{"formula": "RhAlBr6", "sg": "C2", "xc": "vdW-DF3-opt2", "remark": "doubtful", "electron band mass [m₀]": 2.46}